First-principles data

crystal & case & theory & remark & result \\
\hline
gaseous RhOCl(PF3) & - & r2SCAN-D4//ωB97X-D3(BJ) & the singlet is spin-contaminated, so the true gap may be twice this & singlet–triplet energy difference (singlet minus triplet) 24.8 kJ/mol \\
gaseous Ru(hfac)2 & hfac: hexafluoroacetylacetonato & ωB97M-V//PBE0-D3(BJ) & - & singlet-state energy minus triplet-state energy 49.0 kJ/mol \\
gaseous MoClI3 & - & ωB97M-V//ωB97X-D3(BJ) & the singlet is spin-contaminated, so the true gap may be twice this & singlet–triplet energy difference (singlet minus triplet) 33.5 kJ/mol \\
gaseous Mo(HCOO)(OH)F2 & - & ωB97M-V//ωB97X-D3(BJ) & the singlet is spin-contaminated, so the true gap may be twice this & singlet–triplet energy difference (singlet minus triplet) 35.9 kJ/mol \\
gaseous Mo(HCOO)(OH)Br2 & - & PBE0-D3(BJ)//ωB97X-D3(BJ) & the singlet is spin-contaminated, so the true gap may be twice this & singlet–triplet energy difference (singlet minus triplet) 36.5 kJ/mol \\
gaseous IrCl2I & - & r2SCAN-D4//ωB97X-D3(BJ) & the singlet is spin-contaminated, so the true gap may be twice this; strong spin-orbit coupling is left out & singlet–triplet energy difference (singlet minus triplet) 25.7 kJ/mol \\
gaseous Ru(thd)2 & thd: 2,2,6,6-tetramethyl-3,5-heptanedionato & ωB97M(2)//PBE0-D3(BJ) & - & singlet-state energy minus triplet-state energy 46.9 kJ/mol \\
gaseous RuO(C2H5)Cp(CO) & - & r2SCAN-D4//ωB97X-D3(BJ) & the singlet is spin-contaminated, so the true gap may be twice this & singlet–triplet energy difference (singlet minus triplet) 7.9 kJ/mol \\
gaseous MoHI3 & - & r2SCAN-D4//ωB97X-D3(BJ) & the singlet is spin-contaminated, so the true gap may be twice this & singlet–triplet energy difference (singlet minus triplet) 41.6 kJ/mol \\
gaseous MoOCl2 & - & PBE0-D3(BJ)//ωB97X-D3(BJ) & the singlet is spin-contaminated, so the true gap may be twice this & singlet–triplet energy difference (singlet minus triplet) 28.3 kJ/mol \\
gaseous Mo(HCOO)(OH)I2 & - & PW6B95-D3(BJ)//ωB97X-D3(BJ) & the singlet is spin-contaminated, so the true gap may be twice this & singlet–triplet energy difference (singlet minus triplet) 31.8 kJ/mol \\
gaseous IrO(acac) & acac: acetylacetonate & r2SCAN-D4//ωB97X-D3(BJ) & the singlet is spin-contaminated, so the true gap may be twice this; strong spin-orbit coupling is left out & singlet–triplet energy difference (singlet minus triplet) 5.3 kJ/mol \\
gaseous W(HCOO)(OH)Cl2 & - & PW6B95-D3(BJ)//ωB97X-D3(BJ) & the singlet is spin-contaminated, so the true gap may be twice this; strong spin-orbit coupling is left out & singlet–triplet energy difference (singlet minus triplet) 30.3 kJ/mol \\
gaseous Mo(SiHCl2)Cl3 & - & ωB97M-V//ωB97X-D3(BJ) & the singlet is spin-contaminated, so the true gap may be twice this & singlet–triplet energy difference (singlet minus triplet) 37.7 kJ/mol \\
gaseous Fe(CO)4 & - & PBE0-D3(BJ) & a ground state's spin is unsure & singlet-state energy minus triplet-state energy 39.7 kJ/mol \\
gaseous Mo(SiH3O)2F2 & - & PBE0-D3(BJ)//ωB97X-D3(BJ) & - & singlet–triplet energy difference (singlet minus triplet) 42.7 kJ/mol \\